Relaxed structures from a DFT study of Ni on Ga's site at the perfect screw dislocation in GaAs (F-43m)

They can include metastable forms and reference structures, such as a clean host or a free molecule. Learned potentials proposed many of the starting structures, and made any amorphous part.

The defect in the dipole's cell (As288Ga287Ni, net moment 1 μB), relaxed in r2SCAN:
576
Lattice="21.2493 -19.6576 2.0034 20.655 19.6576 -2.0062 0 0 16.0337" pbc="T T T"
Ga 30.109 10.225 -0.967
As 13.84 9.352 -0.756
As 27.777 9.461 -0.753
Ga 13.839 6.896 -0.682
As 25.468 6.179 -0.561
Ga 16.149 10.199 -0.616
Ga 23.126 10.261 -0.569
As 16.141 12.664 -0.593
Ga 25.431 13.557 -0.593
As 18.511 6.127 -0.509
Ga 20.823 6.966 -0.489
As 20.811 9.422 -0.534
As 23.115 12.718 -0.511
Ga 18.457 13.486 -0.488
Ga 18.542 3.673 -0.361
As 18.432 15.94 -0.343
Ga 20.734 16.788 -0.306
Ga 40.712 0.407 0.012
As 20.65 19.237 -0.042
Ga 5.787 0.482 0.113
Ga 30.005 0.555 0.299
As 25.702 -3.656 0.386
Ga 14.123 -2.956 0.384
As 5.687 2.922 0.386
Ga 35.97 3.607 0.444
Ga 28.016 -2.809 0.469
As 33.662 2.74 0.635
Ga 8.002 3.696 0.621
As 11.854 -3.884 0.695
As 8.008 6.162 0.733
As 30.402 -6.943 0.833
Ga 11.812 -6.3 0.776
Ga 31.286 6.957 0.924
As 10.334 9.403 0.979
As 31.292 9.415 0.993
As 9.461 -6.975 1.121
Ga 10.328 6.942 1.061
Ga 32.708 -6.134 1.188
As 28.94 6.255 1.227
Ga 12.664 10.179 1.202
As 32.693 -3.65 1.275
As 12.727 2.786 1.33
Ga 28.95 3.833 1.305
Ga 26.618 10.278 1.295
As 15.017 6.096 1.369
As 17.32 9.39 1.408
As 24.297 9.453 1.42
As 26.617 12.739 1.364
Ga 14.977 13.457 1.41
Ga 7.041 -2.769 1.528
Ga 15.031 3.636 1.519
As 21.993 6.156 1.524
Ga 17.33 6.931 1.467
Ga 24.306 6.997 1.451
Ga 19.635 10.222 1.467
As 19.621 12.678 1.513
Ga 21.933 13.517 1.516
As 4.739 -3.64 1.583
Ga 35.024 -2.907 1.559
As 26.663 2.906 1.586
As 10.713 -0.569 1.662
As 19.712 2.853 1.681
Ga 22.016 3.7 1.668
As 21.896 15.97 1.672
As 34.882 -0.466 1.884
Ga 12.947 0.369 1.919
Ga 26.61 0.438 1.906
As 17.506 -0.451 2.025
As 24.342 -0.397 1.985
Ga 2.276 0.439 2
Ga 19.8 0.405 1.971
Ga 37.206 0.378 2.001
As 6.956 -0.334 2.097
As 20.006 -16.803 2.296
Ga 22.309 -15.952 2.31
As 22.198 -3.691 2.288
Ga 17.572 -2.904 2.276
Ga 24.5 -2.837 2.325
As 22.284 -13.498 2.447
As 19.922 -6.988 2.444
Ga 22.233 -6.144 2.446
As 15.271 -3.752 2.406
As 37.166 2.817 2.397
Ga 4.532 3.729 2.409
Ga 17.624 -12.744 2.499
Ga 24.595 -12.662 2.519
As 17.62 -10.285 2.549
As 24.593 -10.203 2.548
Ga 19.933 -9.444 2.495
Ga 15.281 -6.206 2.543
As 15.309 -13.584 2.603
As 26.91 -6.904 2.604
As 29.267 -3.626 2.607
Ga 10.612 -2.916 2.615
Ga 26.906 -9.36 2.678
As 9.174 3.012 2.723
Ga 12.967 -9.477 2.768
As 12.97 -7.027 2.778
Ga 29.241 -6.095 2.78
Ga 32.475 3.638 2.761
Ga 30.031 0.604 2.904
As 32.476 6.104 2.853
Ga 30.112 10.247 3.049
Ga 9.074 0.607 3.068
As 11.522 6.109 3.134
As 33.916 -7.027 3.186
Ga 8.29 -6.104 3.191
Ga 11.523 3.641 3.23
Ga 31.567 -2.911 3.347
As 30.127 3.009 3.261
Ga 13.84 6.92 3.332
Ga 27.782 7.011 3.284
As 13.83 9.381 3.259
As 27.784 9.466 3.275
As 8.315 -3.632 3.363
Ga 16.151 10.192 3.399
Ga 23.122 10.253 3.44
As 16.144 12.646 3.427
Ga 25.426 13.547 3.408
As 36.218 -3.747 3.539
As 18.503 6.119 3.498
As 25.468 6.188 3.452
Ga 20.817 6.96 3.517
As 20.806 9.416 3.472
As 23.111 12.709 3.494
Ga 18.454 13.486 3.526
Ga 3.542 -2.833 3.645
As 16.219 2.813 3.584
Ga 18.53 3.661 3.649
Ga 25.49 3.733 3.572
Ga 38.518 -2.901 3.683
As 23.186 2.889 3.692
As 18.426 15.941 3.673
Ga 20.726 16.792 3.711
As 38.453 -0.451 3.939
As 27.913 -0.334 3.884
As 3.38 -0.394 3.988
As 20.962 -0.422 4
Ga 16.268 0.374 3.969
Ga 23.241 0.44 3.972
Ga 33.894 0.37 4.047
Ga 40.745 0.403 3.997
As 20.63 19.24 3.993
As 13.939 -0.481 4.071
Ga 5.649 0.437 4.076
As 23.479 -16.771 4.29
Ga 18.822 -15.999 4.333
As 18.739 -3.726 4.295
Ga 21.039 -2.872 4.264
As 31.665 -0.571 4.309
Ga 18.763 -6.18 4.443
As 25.693 -3.639 4.39
Ga 14.08 -2.927 4.391
Ga 27.996 -2.77 4.447
As 5.707 2.906 4.398
As 18.801 -13.542 4.48
As 25.761 -13.475 4.53
Ga 21.113 -12.698 4.461
As 21.105 -10.241 4.501
Ga 23.42 -9.399 4.536
As 16.454 -7.021 4.532
As 23.411 -6.942 4.475
Ga 35.981 3.629 4.469
Ga 16.458 -9.476 4.57
Ga 25.726 -6.098 4.563
Ga 14.145 -12.763 4.652
Ga 28.074 -12.654 4.699
As 14.147 -10.311 4.72
As 28.075 -10.202 4.705
As 11.746 -3.663 4.682
As 33.678 2.781 4.659
Ga 7.995 3.832 4.682
As 30.41 -6.968 4.846
Ga 11.761 -6.149 4.779
As 7.986 6.254 4.757
Ga 30.4 -9.422 4.932
Ga 31.284 6.933 4.922
As 10.337 9.413 4.99
As 31.291 9.395 4.995
As 9.452 -6.947 5.142
Ga 10.332 6.956 5.068
Ga 32.762 -6.296 5.188
As 28.963 6.159 5.245
Ga 12.663 10.185 5.245
As 32.803 -3.882 5.265
Ga 26.605 10.287 5.303
As 12.721 2.735 5.369
Ga 28.96 3.692 5.359
As 15.012 6.076 5.375
As 17.321 9.38 5.421
As 24.292 9.449 5.431
As 26.6 12.739 5.377
Ga 14.981 13.44 5.431
Ga 7.06 -2.814 5.503
Ga 15.028 3.611 5.536
As 21.987 6.158 5.533
Ga 17.327 6.92 5.48
Ga 24.3 6.992 5.464
Ga 19.637 10.219 5.476
As 19.628 12.676 5.521
Ga 21.941 13.52 5.523
As 4.745 -3.656 5.582
Ga 35.075 -2.957 5.563
As 26.643 2.921 5.593
Ga 9.039 0.554 5.675
As 19.712 2.854 5.687
Ga 22.016 3.704 5.673
As 21.91 15.976 5.676
As 35.139 -0.513 5.919
Ga 26.748 0.48 5.869
As 17.502 -0.459 5.974
As 6.83 -0.392 6.026
As 24.442 -0.38 5.99
Ga 19.785 0.404 5.95
Ga 37.378 0.371 6.014
Ga 12.851 0.329 6.134
Ga 2.271 0.438 6.05
As 20.005 -16.808 6.3
Ga 22.306 -15.96 6.313
As 22.211 -3.681 6.304
Ga 17.563 -2.908 6.271
Ga 24.515 -2.824 6.342
As 15.263 -3.761 6.387
As 37.192 2.806 6.4
Ga 4.526 3.728 6.392
As 22.286 -13.505 6.454
Ga 17.63 -12.735 6.51
Ga 24.596 -12.664 6.528
Ga 19.937 -9.438 6.507
As 19.929 -6.981 6.458
Ga 15.278 -6.215 6.538
Ga 22.24 -6.137 6.458
As 15.317 -13.57 6.621
As 17.624 -10.278 6.562
As 24.588 -10.209 6.555
As 26.899 -6.929 6.605
As 29.223 -3.653 6.584
Ga 12.962 -9.485 6.741
Ga 26.906 -9.386 6.68
As 12.961 -7.03 6.726
As 9.169 2.868 6.655
Ga 29.218 -6.109 6.775
Ga 10.61 -3.017 6.829
Ga 32.437 3.624 6.803
As 31.658 -0.596 6.904
As 32.465 6.091 6.865
As 10.696 -0.592 7.084
As 11.507 6.104 7.137
Ga 30.112 10.217 7.058
Ga 8.269 -6.114 7.216
Ga 31.564 -3.02 7.156
Ga 11.478 3.641 7.205
As 33.911 -7.022 7.258
As 30.126 2.86 7.34
Ga 13.838 6.892 7.338
Ga 27.779 7.014 7.258
As 13.842 9.347 7.265
As 27.778 9.461 7.267
As 8.272 -3.655 7.405
Ga 16.154 10.184 7.413
Ga 23.125 10.261 7.449
As 16.151 12.64 7.444
Ga 25.43 13.557 7.425
As 18.511 6.128 7.51
As 25.47 6.179 7.459
Ga 20.822 6.966 7.529
As 20.81 9.422 7.484
As 23.113 12.719 7.507
Ga 18.46 13.479 7.535
As 36.223 -3.773 7.567
Ga 3.559 -2.826 7.648
As 16.242 2.818 7.601
Ga 25.49 3.723 7.609
Ga 38.513 -2.907 7.706
As 23.182 2.888 7.699
Ga 18.541 3.674 7.658
As 18.437 15.932 7.682
Ga 20.736 16.784 7.716
Ga 33.822 0.278 7.877
Ga 23.242 0.437 7.95
As 38.437 -0.464 8.02
As 3.483 -0.382 8.003
As 20.942 -0.417 7.995
As 27.796 -0.39 7.967
Ga 16.429 0.381 7.973
Ga 40.719 0.398 8.043
As 20.658 19.233 7.984
As 14.188 -0.504 8.059
Ga 5.787 0.481 8.13
As 23.469 -16.769 8.304
Ga 18.833 -15.993 8.344
As 18.725 -3.719 8.3
Ga 21.027 -2.867 8.268
Ga 30.01 0.545 8.327
As 25.702 -3.656 8.402
Ga 14.123 -2.956 8.402
As 5.687 2.922 8.404
As 18.808 -13.54 8.487
As 25.762 -13.473 8.542
Ga 21.117 -12.698 8.467
As 21.108 -10.243 8.509
Ga 23.421 -9.402 8.545
As 16.441 -7.016 8.542
As 23.412 -6.947 8.485
Ga 18.753 -6.176 8.45
Ga 28.018 -2.81 8.489
Ga 35.975 3.594 8.465
Ga 16.447 -9.474 8.579
Ga 25.726 -6.109 8.571
As 33.677 2.697 8.632
Ga 8.002 3.697 8.638
Ga 14.133 -12.754 8.665
Ga 28.069 -12.632 8.743
As 14.127 -10.29 8.729
As 28.075 -10.182 8.73
As 11.853 -3.885 8.713
As 30.402 -6.946 8.848
Ga 11.812 -6.302 8.795
As 8.008 6.163 8.75
Ga 30.407 -9.409 8.944
Ga 31.301 6.917 8.945
As 10.334 9.405 8.996
As 31.3 9.387 9.015
As 9.463 -6.98 9.144
Ga 10.328 6.943 9.078
Ga 32.709 -6.144 9.204
As 28.947 6.244 9.244
Ga 12.664 10.181 9.221
As 32.701 -3.665 9.295
As 12.727 2.785 9.348
Ga 28.964 3.822 9.317
Ga 26.618 10.277 9.313
As 15.017 6.094 9.388
As 17.323 9.385 9.436
As 24.297 9.453 9.438
As 26.617 12.739 9.381
Ga 14.975 13.464 9.432
Ga 35.042 -2.922 9.542
Ga 7.04 -2.77 9.546
Ga 15.031 3.635 9.537
As 21.993 6.156 9.542
Ga 17.331 6.928 9.49
Ga 24.306 6.997 9.469
Ga 19.637 10.221 9.488
As 19.624 12.675 9.535
Ga 21.934 13.516 9.536
As 4.739 -3.64 9.601
As 26.673 2.902 9.604
As 10.712 -0.569 9.679
As 19.713 2.853 9.699
Ga 22.017 3.7 9.685
As 21.898 15.968 9.693
Ga 12.945 0.369 9.936
Ga 26.638 0.434 9.93
As 17.505 -0.452 10.042
As 34.832 -0.529 9.98
As 24.361 -0.395 10.008
Ga 37.157 0.342 10.023
Ga 2.28 0.438 10.021
Ga 19.8 0.404 9.989
As 6.956 -0.334 10.114
As 19.998 -16.81 10.318
Ga 22.302 -15.955 10.329
As 22.2 -3.691 10.305
Ga 17.572 -2.905 10.293
Ga 24.504 -2.838 10.342
As 15.27 -3.754 10.423
As 37.147 2.792 10.427
Ga 4.532 3.731 10.425
As 22.282 -13.5 10.465
Ga 17.623 -12.75 10.515
Ga 24.594 -12.661 10.537
Ga 19.932 -9.446 10.512
As 19.923 -6.989 10.461
Ga 22.233 -6.144 10.463
As 15.309 -13.595 10.617
As 17.619 -10.29 10.565
As 24.594 -10.202 10.565
As 26.915 -6.899 10.619
Ga 15.28 -6.21 10.56
As 29.281 -3.61 10.62
Ga 10.612 -2.917 10.632
Ga 26.908 -9.356 10.695
As 9.175 3.013 10.74
Ga 12.967 -9.486 10.784
As 12.97 -7.034 10.795
Ga 29.247 -6.082 10.793
Ga 32.5 3.544 10.799
Ga 30.092 0.576 10.926
As 32.495 6.044 10.883
Ga 9.075 0.608 11.085
Ga 30.115 10.238 11.062
As 33.917 -7.024 11.206
Ga 8.29 -6.105 11.208
Ga 11.524 3.643 11.247
As 11.523 6.111 11.151
As 30.132 2.985 11.278
Ga 13.84 6.922 11.349
Ga 27.786 7.004 11.3
As 13.83 9.385 11.277
As 27.785 9.46 11.29
As 8.315 -3.633 11.38
Ga 31.583 -2.847 11.35
Ga 16.148 10.2 11.421
As 16.139 12.661 11.45
Ga 25.427 13.548 11.425
As 18.504 6.116 11.518
As 25.47 6.185 11.468
Ga 20.817 6.959 11.535
As 20.808 9.415 11.491
Ga 23.123 10.253 11.457
As 23.113 12.709 11.513
Ga 18.454 13.49 11.545
As 36.211 -3.736 11.555
As 16.219 2.812 11.601
Ga 25.495 3.73 11.588
Ga 38.513 -2.899 11.701
Ga 3.543 -2.833 11.664
As 23.189 2.887 11.708
Ga 18.53 3.659 11.666
As 18.422 15.944 11.692
Ga 20.723 16.793 11.729
As 27.953 -0.338 11.913
As 3.384 -0.394 12.008
As 20.966 -0.423 12.016
As 38.444 -0.45 11.955
Ga 16.266 0.372 11.985
Ga 23.246 0.438 11.988
Ga 40.737 0.402 12.014
Ni 33.943 0.488 11.953
As 20.63 19.241 12.006
As 13.937 -0.483 12.087
Ga 5.652 0.439 12.094
As 23.478 -16.771 12.307
As 18.739 -3.728 12.312
Ga 21.04 -2.873 12.281
As 31.858 -0.491 12.271
Ga 18.803 -16.012 12.355
As 25.698 -3.639 12.406
Ga 14.079 -2.928 12.408
As 5.709 2.908 12.413
As 18.795 -13.551 12.497
As 25.762 -13.473 12.546
Ga 21.108 -12.703 12.478
As 21.103 -10.244 12.518
As 16.452 -7.027 12.549
As 23.412 -6.942 12.492
Ga 18.761 -6.183 12.459
Ga 28.005 -2.772 12.465
Ga 35.948 3.608 12.499
Ga 16.456 -9.484 12.587
Ga 23.418 -9.401 12.552
Ga 25.728 -6.098 12.579
Ga 14.145 -12.778 12.668
Ga 28.075 -12.651 12.716
As 14.145 -10.322 12.738
As 28.077 -10.198 12.721
As 11.745 -3.666 12.698
Ga 7.997 3.835 12.698
Ga 11.76 -6.152 12.794
As 33.664 2.691 12.768
As 7.988 6.258 12.774
Ga 30.402 -9.414 12.948
As 30.411 -6.958 12.861
Ga 31.29 6.919 12.935
As 10.339 9.42 13.005
As 31.291 9.386 13.007
Ga 10.334 6.961 13.084
As 9.453 -6.953 13.156
Ga 32.759 -6.274 13.199
As 32.796 -3.853 13.27
As 28.966 6.151 13.26
Ga 12.664 10.197 13.259
Ga 26.606 10.287 13.317
As 12.721 2.736 13.385
Ga 28.965 3.683 13.378
As 15.012 6.077 13.392
As 17.322 9.383 13.436
As 24.293 9.448 13.447
As 26.601 12.739 13.392
Ga 14.962 13.494 13.432
Ga 35.037 -2.861 13.531
Ga 7.061 -2.812 13.519
As 21.988 6.157 13.549
Ga 17.327 6.921 13.496
Ga 24.3 6.991 13.478
Ga 19.638 10.22 13.493
As 19.629 12.678 13.537
Ga 21.941 13.52 13.539
As 4.746 -3.656 13.6
As 26.645 2.918 13.61
Ga 15.029 3.611 13.553
Ga 9.04 0.555 13.692
As 19.712 2.852 13.703
Ga 22.016 3.703 13.687
As 21.911 15.976 13.691
As 35.049 -0.37 13.826
Ga 26.758 0.478 13.884
As 17.501 -0.461 13.989
As 6.832 -0.39 14.044
As 24.448 -0.381 14.004
Ga 19.783 0.401 13.964
Ga 37.334 0.388 14.008
Ga 2.271 0.439 14.066
Ga 12.851 0.329 14.151
As 20.003 -16.809 14.317
Ga 22.305 -15.96 14.329
As 22.212 -3.682 14.32
Ga 17.562 -2.909 14.287
As 15.263 -3.762 14.403
Ga 24.518 -2.825 14.356
As 37.2 2.821 14.421
Ga 4.529 3.729 14.407
As 22.286 -13.505 14.47
Ga 17.625 -12.745 14.527
Ga 24.597 -12.663 14.545
Ga 19.935 -9.442 14.523
As 19.927 -6.984 14.474
Ga 22.24 -6.139 14.474
As 15.308 -13.581 14.643
As 17.62 -10.285 14.579
As 24.589 -10.208 14.572
As 26.902 -6.926 14.622
Ga 15.277 -6.218 14.554
As 29.229 -3.647 14.602
Ga 26.908 -9.383 14.697
As 12.96 -7.032 14.742
As 9.17 2.87 14.672
Ga 12.961 -9.489 14.757
Ga 29.221 -6.103 14.794
Ga 10.61 -3.017 14.844
Ga 32.436 3.65 14.823
As 31.646 -0.56 14.889
As 32.46 6.113 14.893
As 10.696 -0.59 15.101
Ga 8.269 -6.111 15.228
Ga 31.566 -2.978 15.162
Ga 11.48 3.642 15.221
As 11.508 6.106 15.153
As 33.906 -7.003 15.269
Ga 27.777 7.014 15.271
As 8.272 -3.653 15.42
As 30.125 2.878 15.37
As 36.188 -3.689 15.567
As 16.243 2.818 15.617
Ga 25.486 3.723 15.622
Ga 38.502 -2.893 15.716
Ga 3.56 -2.825 15.664
As 23.178 2.887 15.713
Ga 33.789 0.345 15.845
As 3.483 -0.382 16.019
As 20.938 -0.418 16.008
As 27.791 -0.387 15.99
As 38.422 -0.449 16.016
Ga 16.43 0.381 15.988
Ga 23.235 0.436 15.959
As 14.188 -0.504 16.075
As 23.471 -16.768 16.318
As 18.724 -3.72 16.316
Ga 21.027 -2.868 16.284
Ga 18.84 -15.983 16.359
As 18.811 -13.533 16.505
Ga 21.12 -12.694 16.483
As 21.109 -10.24 16.526
As 23.412 -6.947 16.502
Ga 18.753 -6.176 16.467
As 25.764 -13.472 16.558
Ga 16.448 -9.473 16.596
Ga 23.422 -9.401 16.562
As 16.441 -7.015 16.559
Ga 25.727 -6.109 16.587
Ga 14.13 -12.748 16.684
As 14.127 -10.284 16.747
As 28.076 -10.181 16.747
Ga 28.071 -12.63 16.76
Ga 30.409 -9.406 16.961
